Task: estimate the optB88-vdW//rev-vdW-DF2 result for the reaction Al(C2H5)2(Cp)* → Al(C2H5)2* + (Cp)* on Al-terminated D023-ZrAl3(110) (remark: the same calculation in rev-vdW-DF2 missed its lab check; a reactant or product has no intact minimum).
Answer: activation barrier from the adsorbed reactant 0.40 eV and energy of the transition state relative to the gas-phase reactant -1.01 eV

Q: What does rev-vdW-DF2 give for the reaction NbF5* → NbF4* + F* on Si-terminated NbSi2(10-12) precovered with 3.3 N(CH3)2 per nm² (1.53 nm² cell) (remark: this method missed its lab check on clean surfaces' barriers; the surface itself rearranges; an adsorbed state may be short-lived; the search may have missed a lower arrangement of the layer)?
A: The activation barrier from the adsorbed reactant is 0.00 eV.

Q: What does r2SCAN+rVV10 with HSE06 band edges give for interstitial Cu in stibnite Sb2S3 [Pnma] (with the pure elements as reservoirs) (remark: a lower state may be missing; not checked against measurements)?
A: The formation energy with Fermi level in mid gap is 0.09 eV and the most stable charge with Fermi level in mid gap is 1 e.

Task: estimate the LDA result for rock salt Al0.75Sc0.25N with Zn on 4.17% of the cation sites and Si on 4.17% of the cation sites (stress-free, one quasi-random Al32Sc12Si2Zn2N48 cell) (remark: the same calculation in r2SCAN+rVV10 missed its lab check).
Answer: energy relative to the wurtzite phase 98.0 meV per formula unit

Task: estimate the PBEsol ΔSCF on r2SCAN+rVV10 geometries result for a C atom (in C5CrO5; bonded to O and Cr; C-O 1.14 Å, C-Cr 1.93 Å; one of 4 alike) of the adsorbed product of the step Cr(CO)6 → Cr(CO)5* + CO on hydroxyl-covered monoclinic HfO2(-111) with OH densities of 2.3 nm⁻² (terminal) and 2.3 nm⁻² (bridging) (adsorbate coverage of 0.76 per nm²) (remark: its lab check passed, but had no case like this; the product may have lower forms; less sure, as electrons probably drifted into a level that the hole pulls down).
Answer: core-level C 1s binding energy (from the vacuum level of the adsorbate-free surface, calibrated to one measured line) 292.32 eV

Task: estimate the r2SCAN+rVV10 result for initially bare Si(111)-(2×2) adatom–rest-atom surface after adsorption of 5.9 HBr per nm² (1.53 nm² slab cell) (remark: a rebuilt layer, which a real surface needn't reach).
Answer: mean Bader charge (added Br bonded to 1 Si) -0.69 e and mean Br-Si bond length (added Br bonded to 1 Si) 2.235 Å

Q: What does PBEsol ΔSCF on r2SCAN+rVV10 geometries give for an N atom (bonded to 2 C and Ta, and to Al of the surface; N-C 1.49 Å, N-Ta 2.22 Å, N-surface Al 1.99 Å) of intact adsorbed Ta(NMe2)5 on bare alpha-Al2O3 (0001) (adsorbate coverage of 0.73 per nm²) (remark: not checked against measurements; partly dissociated, with a bond stretched by over 18%; at best metastable, as a reacted form is lower)?
A: The core-level N 1s binding-energy shift (relative to N bonded to 2 C and Ta in gaseous Ta(NMe2)5, a mean over 5 such atoms) is 1.36 eV.

Q: What does binary-encounter-Bethe (BEB) theory on G0W0 levels//ωB97X-D3(BJ) give for gaseous Sn(SiH3)2 (name: bis(silyl)tin) (remark: not checked against measurements)?
A: The electron energy at the peak of the ionization cross section is 52 eV.